1. a-InGaZnO (In:Ga:Zn = 3:2:1), Ga atom (bonded to 4 O at 1.82 to 1.89 Å), quenched structure 8, no defects: HSE06 on r2SCAN geometries (remark: such values missed their lab check; a learned potential made the glass) ⁷¹Ga NMR quadrupolar coupling parameter C_Q 11.0 MHz
2. antipolar orthorhombic Pbca HfO2 with an indium cation fraction of 6.25% and a compensating oxygen-vacancy concentration of 1.56% of O sites, εxx = εyy = -2% referred to the polar phase's (001) plane, this phase's own lowest-energy orientation, one SQS realization, Hf30In2O63: LDA (remark: not checked against measurements) smallest pseudocubic lattice constant 4.888 angstrom, intermediate pseudocubic lattice parameter 5.080 angstrom, longest pseudocubic lattice constant 5.191 angstrom
3. monoclinic HfO2, complex of the N interstitial and a Ti-on-Hf substitution, M_tot = 0 μ_B at q = +1, M_tot = 1 μ_B at q = 0, metastable state at q = 0: HISS (remark: one charge is never the lowest (negative U); such values missed their lab check) 0 K emission peak width (FWHM) for capture of a CBM electron by the +1 charge state 0.57 eV
4. C diffusion along the Σ3 (110) twist grain boundary in bcc Mo: RPBE (remark: the same calculation in r2SCAN missed its lab check) E(substitutional C) − E(most stable C state there) 1.79 eV, ΔE(C_i) relative to the most stable C state there 0.00 eV